DFT results

Ti2Sn3O10 (#35) by r2SCAN shifted to the HSE06 gap => static refractive index n(0) 2.12, electronic dielectric constant 4.48, n at 589 nm 2.18, Δn(λ → ∞) 0.138, 589 nm birefringence 0.146, νd 25
C6H10N3O11P2Tb (#15) by r2SCAN+rVV10 shifted to the HSE06 gap => static refractive index n(0) 1.64, electronic dielectric constant 2.69, n at 589 nm 1.66, Δn(λ → ∞) 0.107, 589 nm birefringence 0.116, νd 48
ordered LaI1.5Cl1.5 (#174) by r2SCAN shifted to the HSE06 gap + spin-orbit coupling => static refractive index n(0) 2.13, electronic dielectric constant 4.54, n at 589 nm 2.21, Δn(λ → ∞) 0.016, 589 nm birefringence 0.016, νd 19
Pb2CeCrO6 (#14) by r2SCAN+U shifted to the HSE06 gap => static refractive index n(0) 2.65, electronic dielectric constant 7.04, n at 589 nm 2.68, Δn(λ → ∞) 0.160, 589 nm birefringence 0.432, direct optical absorption onset E_onset at 1 μm⁻¹ 1.60 eV
Cs2Sr(CO3)2 (#166) by r2SCAN shifted to the HSE06 gap => static refractive index n(0) 1.63, electronic dielectric constant 2.64, n at 589 nm 1.64, Δn(λ → ∞) 0.131, 589 nm birefringence 0.139, νd 61
CsLa(CO3)2 (#15) by r2SCAN shifted to the HSE06 gap => static refractive index n(0) 1.66, electronic dielectric constant 2.76, n at 589 nm 1.68, Δn(λ → ∞) 0.102, 589 nm birefringence 0.107, νd 55
Cs2ZnPb (Cmcm) by r2SCAN shifted to the HSE06 gap => static refractive index n(0) 3.29, electronic dielectric constant 10.8, n at 589 nm 3.68, Δn(λ → ∞) 0.799, 589 nm birefringence 1.747, direct optical absorption onset E_onset at 1 μm⁻¹ 0.97 eV
ordered NaBr0.25Cl0.75 (#221) by r2SCAN shifted to the HSE06 gap => static refractive index n(0) 1.61, electronic dielectric constant 2.58, n at 589 nm 1.63, νd 45, direct optical absorption onset E_onset at 1 μm⁻¹ 6.20 eV, calculated absorption onset energy minus bandgap 0.01 eV
BaSiN2 (Cmce) by r2SCAN shifted to the HSE06 gap => static refractive index n(0) 2.16, electronic dielectric constant 4.67, n at 589 nm 2.22, Δn(λ → ∞) 0.024, 589 nm birefringence 0.028, νd 26
Na2InCl5 (#63) by r2SCAN+rVV10 shifted to the HSE06 gap => static refractive index n(0) 1.66, electronic dielectric constant 2.74, n at 589 nm 1.69, Δn(λ → ∞) 0.038, 589 nm birefringence 0.043, νd 32
Rb2LiAl3H12 (#166) by r2SCAN shifted to the HSE06 gap => static refractive index n(0) 1.83, electronic dielectric constant 3.35, n at 589 nm 1.88, Δn(λ → ∞) 0.046, 589 nm birefringence 0.051, νd 25
Na2HgF6 (#58) by r2SCAN shifted to the HSE06 gap => static refractive index n(0) 1.71, electronic dielectric constant 2.91, n at 589 nm 1.82, Δn(λ → ∞) 0.133, 589 nm birefringence 0.173, νd 7.1